Calculated properties

With PBE+D3(BJ), we obtain for trigonal Ba1 C1 Ge1 O1 in P3m1 (lattice parameters set to PbGeCO values) a ⟨d_NN⟩ of 2.071 angstrom and an average distance from the Ba site to its 3 nearest neighbors of 2.387 angstrom.

Calculations on tetragonal Ag1 O1 Rb1 in P4/nmm (lattice parameters set to RbKO values) with DFT (PBEsol) yield a ⟨d_NN⟩ of 2.202 angstrom and an avg. 1NN shell distance (Ag site) of 1.974 angstrom.